First-principles data

According to DFT-PBEsol, BeZn3HgTe5 (P1) has an electron effective mass m* of 0.09 m0.

According to GAM, BaSr2Te3 (C2/c) (remark: doubtful) has an electron effective mass m* of 0.41 m0.